First-principles data

tetragonal Mn6C2O (P4_2/mnm) by HSE06 (remark: doubtful: the cell isn't fully relaxed) → E_f 0.0 eV per atom
Ti3Sn (Cmcm) by optPBE-vdW (remark: doubtful: it includes the strain energy of another functional's geometry) → E_f -0.3 eV per atom
tetragonal VTa8 (I4/mmm) by SevenNet-l3i5 (machine-learned potential) → E_f 0.0 eV per atom
trigonal NbVS2Se2 (P-3m1) by rev-vdW-DF2 → E_f -1.0 eV per atom
Au2CdSiTe4 (I-42m) by PBEsol+D3(BJ) → E_f 0.1 eV per atom
tetragonal copper aluminum disulfide (P4_2/m) by WC (remark: doubtful: it relaxed to a cell whose proportions differ from the given one's by over 8%) → E_f -0.7 eV per atom
orthorhombic Sn2NbTaZrHf (Aem2) by PBEsol → E_f -0.4 eV per atom
orthorhombic Bi3InSe2Te4 (Imm2) by PET-MAD-S 1.6 (machine-learned potential) → E_f -0.2 eV per atom